a free-standing (210) film of 8 cation layers cut from antipolar orthorhombic (Pbca) Hf0.5Zr0.5O2, indexed on a 10.0 × 5.2 × 5.1 Å cell, Hf and Zr in alternate planes, with 3 H2O taken up on each face per 73 Å² cell by r²SCAN+rVV10 (remark: not checked against measurements; sensitive to the arrangement of H) => cation layer 1 effective coordination number (layers numbered from the higher-vacuum-level side) 6.0, cation layer 2 effective coordination number (layers numbered from the higher-vacuum-level side) 6.8, cation layer 3 effective coordination number (layers numbered from the higher-vacuum-level side) 6.8, cation layer 4 effective coordination number (layers numbered from the higher-vacuum-level side) 6.8, cation layer 5 effective coordination number (layers numbered from the higher-vacuum-level side) 6.8, cation layer 6 effective coordination number (layers numbered from the higher-vacuum-level side) 6.8